When C₁₃H₁₂O₂ (space group P1̄) is calculated with r²SCAN+rVV10, the density-of-states mass of conduction electrons is 3.7 mₑ, the Nc at 300 K is 1.8e+20 cm^-3, the ΔE to next CB is 0.35 eV, the hole effective mass is 1.8 mₑ, the hole density-of-states effective mass is 2.4 mₑ and the effective density of states at the valence band edge at 300 K is 9.1e+19 cm^-3.